Calculations on interstitial H in amorphous InGaZnO4 (168-atom sample no. 8, Fermi level at the conduction band minimum, against ½H2) with DFT-HSE06 (remark: a learned potential made the glass; not checked against measurements) yield a formation energy at the most stable site (charge +1) of -1.03 eV, a formation energy at the most stable site (charge -1, counting only the hydride at -1) of 0.80 eV and a formation energy at the most stable site (charge -1, as a hydroxyl beside two trapped electrons) of 0.27 eV.